Formula; Symmetry; System; Method; Theoretical band gap [eV]
Li₃In₂(101̄1) surface; No. 166; film 3.9 angstroms in thickness; AM05; 0.00